{"formula": "trigonal YOF", "xc": "the Bethe-Salpeter equation for an X-ray absorption spectrum (on r2SCAN's bands)", "cross-section at the first peak of the F K edge by the Bethe-Salpeter equation [Mb]": 1.13}